orthorhombic tantalum ruthenium boride TaRuB in Pmma, orthorhombic by GGA-PBE → G 148 GPa, Young's modulus 379 GPa
cubic Laves phase MgCu2 by r²SCAN → G 33 GPa, Young's modulus 89 GPa [measured: shear modulus 36 GPa (Voigt average from measured stiffnesses)]
double perovskite Ba2MgWO6 in Fm-3m by r²SCAN → G 82.1 GPa, Young's modulus 205 GPa
hexagonal europium gallium silicide EuGaSi in P6_3/mmc, hexagonal by r²SCAN → G 52.6 GPa, Young's modulus 124 GPa
cubic cesium palladium bromide CsPdBr3 in Pm-3m, cubic by r²SCAN → G 21 GPa, Young's modulus 53 GPa
orthorhombic intermetallic NbNiGa in Cmcm, orthorhombic by GGA-PBE → G 90 GPa, Young's modulus 231 GPa
CoPd3Sn4 in Pm, no spin by r²SCAN → G 41 GPa, Young's modulus 110 GPa
Cu3BrCl2 in P3m1 by r²SCAN+rVV10 → G 9 GPa, Young's modulus 25 GPa
V3O2N2H in P-6m2 by GGA-PBE → G 93 GPa, Young's modulus 249 GPa
Fe3CoSi4 in R3, no spin by r²SCAN → G 143 GPa, Young's modulus 359 GPa
rhombohedral intermetallic TbPd5In4 in R-3m, rhombohedral by GGA-PBE → G 26.8 GPa, Young's modulus 74 GPa
trigonal Rb2PtF6 (rubidium hexafluoroplatinate(IV)) in P-3m1, trigonal by r²SCAN → G 15 GPa, Young's modulus 38 GPa
trigonal intermetallic ScMgIn in P3m1, trigonal, no spin by r²SCAN → G 27.3 GPa, Young's modulus 71 GPa
diamond cubic elemental silicon in Fd-3m, cubic by r²SCAN+rVV10 → G 68 GPa, Young's modulus 166 GPa [measured: shear modulus 68.1 GPa (isotropic-solid value), Young's modulus 179 GPa (diamond cubic, 298 K)]
monoclinic LuSbO4 in C2/c, monoclinic by r²SCAN → G 86.1 GPa, Young's modulus 220 GPa
L12 MnNi3 by r²SCAN → G 100 GPa, Young's modulus 256 GPa
orthorhombic HoScO2Br2 in Amm2, orthorhombic by r²SCAN+rVV10 → G 27.2 GPa, Young's modulus 67.5 GPa
tetragonal tungsten platinum antimonide W2Pt4Sb in P4/mmm, tetragonal by r²SCAN → G 85.6 GPa, Young's modulus 224 GPa
rhombohedral lanthanum molybdenum nitride LaMoN3 in R-3c, rhombohedral, no spin by r²SCAN → G 55 GPa, Young's modulus 152 GPa
hexagonal rubidium gadolinium platinum boride RbGdPt6B2 in P6/mmm, hexagonal by r²SCAN → G 29 GPa, Young's modulus 72 GPa
tetragonal CaCo2SiAs in P4/mmm, tetragonal by r²SCAN → G 58 GPa, Young's modulus 145 GPa
cubic thorium ruthenium carbide ThRu3C in Pm-3m, cubic, no spin by r²SCAN → G 111 GPa, Young's modulus 288 GPa
cubic lead platinum telluride PbPtTe in P2_13, cubic by r²SCAN → G 43 GPa, Young's modulus 112 GPa
Li3B2 in P-6m2 by r²SCAN → G 25 GPa, Young's modulus 61 GPa
pyrite-type ruthenium disulphide by GGA-PBE → G 122 GPa, Young's modulus 297 GPa
cubic cesium gold bismuth fluoride Cs6AuBiF in F-43m, cubic by r²SCAN → G 5 GPa, Young's modulus 12 GPa
orthorhombic ytterbium nickel silicide YbNiSi in Pnma, orthorhombic by r²SCAN → G 50.2 GPa, Young's modulus 130 GPa
BaBeSi in P63/mmc by r²SCAN → G 37 GPa, Young's modulus 88 GPa
rhombohedral intermetallic LuAu2Zn in R-3m, rhombohedral by r²SCAN → G 22 GPa, Young's modulus 61 GPa
tetragonal barium lanthanum fluoride BaLaF4 in P4/mmm, tetragonal by r²SCAN → G 30 GPa, Young's modulus 79 GPa
orthorhombic magnesium vanadium oxide Mg4VO5 in Immm, orthorhombic by r²SCAN → G 130 GPa, Young's modulus 311 GPa
trigonal mercury hafnium selenide HgHfSe2 in P-3m1, trigonal by r²SCAN+rVV10 → G 19 GPa, Young's modulus 47 GPa